First-principles data

a mean-field microkinetic model on r²SCAN+rVV10//rev-vdW-DF2 (worse than guessing on published processes) predicts that thermal ALD of Rh on Rh(111) from Rh(C2H4)2Cp, then N2H4 (doses: 10 Pa for 2 s then 100 Pa for 10 s, with 5 s purges) (remark: this model missed its lab check; the model has no sink for the precursor's carbon, so any that stays limits growth; the slab's lower magnetic state isn't used; no growth of Rh, with solid C favoured; that may be false, as this functional puts deposition too far uphill) has a net growth per cycle (GPC) of Rh at 100 °C of 0.00 atoms/nm², a net growth per cycle (GPC) of Rh at 200 °C of 0.00 atoms/nm² and a net growth per cycle (GPC) of Rh at 300 °C of 0.00 atoms/nm².